- Ru4Sb3AsS4 in P1: r2SCAN meta-GGA energy of mixing from RuAsS and RuSbS in the P21 structure 7.937 meV/atom